DFT results

crystal; symmetry; case; theory; remark; lattice thermal conductivity at 300 K (free paths limited by boundaries to 20 nm) [W/(m K)]; lattice thermal conductivity at 300 K (free paths limited by boundaries to 100 nm) [W/(m K)]; lattice thermal conductivity at 300 K (free paths limited by boundaries to 1000 nm) [W/(m K)]
3C-SiC; F-43m; Cr on Si's site, charge +2, no free-carrier scattering, 1e20 defects/cm³; HSE06 (partly with r2SCAN force constants) + T-matrix and Boltzmann transport; "the same calculation in r2SCAN missed its lab check on dopants that give free carriers; the defect's scattering is probably a little low; may not be converged in the phonon mesh; from a small supercell, whose images affect the defect strongly"; 30.6; 69.7; 138